Calculated properties

Within GGA-PBEsol, SnInAuPd3 (space group No. 156) (remark: without LO-TO splitting) is found to have a highest zone-center phonon of 185 cm-1.